Simulation summary

rVV10 gives Si1 Te1 (space group Cm, #8) a V/N of 31.1 A^3/atom.
r2SCAN meta-GGA gives Al5 Co1 Gd1 (space group P4/mmm, #123) a V/N of 17.1 A^3/atom.
r2SCAN meta-GGA gives CuAgAl2S3Te (space group P1) (P1 order with 50% unlike pairs) a V/N of 22.1 A^3/atom.
DFT-LDA gives NaScS2 (space group P63/mmc) a V/N of 19.1 A^3/atom.